Simulation summary

## B1 zinc oxide
rSCAN results
remark: doubtful: it includes the strain energy of another functional's geometry
E$_{f}$: -1.52 eV atom⁻¹
lab value: ZnO (P63mc): formation enthalpy -1.803 eV/atom (powder, 298 K, inactive, BET 0.5 m2/g)

## TiNb$_{5}$C$_{3}$N$_{3}$ (space group Cm)
PBE results
E$_{f}$: -0.91 eV atom⁻¹

## CoNiSi$_{4}$ (space group Pmmn)
PET-OMat-S (machine-learned potential) results
E$_{f}$: -0.43 eV atom⁻¹

## ordered In$_{0.75}$Ga$_{0.25}$Te$_{0.25}$Se$_{0.75}$ (space group P3m1)
r²SCAN+rVV10 results
remark: doubtful: it includes the strain energy of another functional's geometry
E$_{f}$: -0.56 eV atom⁻¹